1. Ga3InSe4 [No. 221]: MACE-MPA-0 (machine-learned potential) volume 22.9 Å³ per atom
2. α-VAgO3(001) surface, 7.9 Å film: r2SCAN meta-GGA surface energy 0.49 J/m²
3. Li2ZnGeS4 [Pc], Bi substituting for Ge, 1 in 4: r2SCAN meta-GGA lattice constant a 6.316 Å, lattice constant b 6.637 Å, lattice constant c 10.09 Å, mean distance from the doped site to its 4 nearest neighbours 2.576 Å, change in volume per atom 3.162 %
4. La6AgAuO12 [C2/m]: SCAN+rVV10 median energy of the optical transitions 7.364 eV